First-principles data

| Formula | System | Functional | Calculated band gap Eg [eV] |
|---|---|---|---|
| InGaTe2 | sheet | PBE | 1.18 |